Computed values

formula, space group, case, method, Wulff-averaged surface energy from slabs optimized solely with a machine-learned force field [J/m^2], area fraction of the dominant facet family in the Wulff shape (slabs relaxed by MLIP only) [%], Wulff shape flatness (slabs relaxed with an MLIP only), equilibrium morphology elongation from slabs optimized solely with a machine-learned force field, Wulff particle sphericity Ψ (slabs relaxed by MLFF only), "fraction of the equilibrium crystal shape covered by {001} facets, from slabs relaxed only with a machine-learned potential [%]"
Ba₂MnGe₂O₇, No. 113, face: (0 0 1), "PET-OMat, on slabs that it relaxed and DFT didn't", 0.72, 38, 1.28, 1, 0.94, 1